formula; space group; case; method; remark; result
La2CdSi; Amm2; -; DFT-PBE; -; "length of lattice vector a 4.369 Å; b-axis length 4.527 Å; length of lattice vector c 11.69 Å; ρ 6.010 g/cm3; mean nearest-neighbour (NN) spacing 2.992 Å; minimum nearest-neighbour distance 2.768 Å"
RhNiAl2; P4/mmm; (110) surface, 10.4 Å film; DFT-PBEsol; -; surface formation energy 1.86 J m-2
Sn3N4; #141; Al substitutional on Sn (4-fold site), 1 out of 12; PBEsol+D3(BJ); doubtful: it includes the strain energy of another functional's geometry; substitution energy -0.74 eV
BiBr3; #162; two-dimensional structure, thickness of 2 layers; vdW-DF-cx; -; calculated band gap Eg 2.79 eV
Fe2Ni3Al5; C2/m; -; EAM (force field); -; bulk modulus B0 74 GPa
WMoSSe3; #8; Sb substitutional on S (next to 1 Mo and 2 W), 1 out of 4; PBE+D3(BJ); -; substitution energy 2.59 eV
HfSnTe3S; Pm; sheet, 1 layer; PBE+D3(BJ); doubtful; N(E) within ~0.2 eV of EF 0.248 states/eV per atom
Sr2ZrO4; #55; -; SevenNet-l3i5 (machine-learned potential); -; formation energy from the elements -3.07 eV atom⁻¹
rock-salt YN; Fm-3m; neutral Li interstitial, 32-atom cell; DFT-PBE; -; largest displacement of a host atom 0.200 Å
MgSn3O4; #107; two-dimensional structure, layer number N = 1; PBE+D3(BJ); doubtful; ionization potential 4.54 eV
TiSe(001) surface; #62; 15.7 Å thick; DFT-r2SCAN; -; surface formation energy 1.13 J m-2
AlGa2N3(10-10) surface; #164; 7.7 Å thick; WC; -; electron work function 5.40 eV
ScV4N5; P4/mmm; -; MACE-MPA-0 (machine-learned potential); -; formation energy from the elements -0.63 eV atom⁻¹
C49-TiSi2(001) surface; -; 3.6 Å thick; DFT-r2SCAN; -; surface formation energy 1.78 J m-2
InGaAlSb3(100) surface; #44; 6.7 Å thick; PBEsol+D3; doubtful: it includes the strain energy of another functional's geometry; surface formation energy 0.72 J m-2
TaS2; #166; -; MS2; -; "N(E) within ~0.2 eV of EF 0.458 states/eV per atom; Fermi velocity averaged over the Fermi surface 5.626 10⁵ m/s"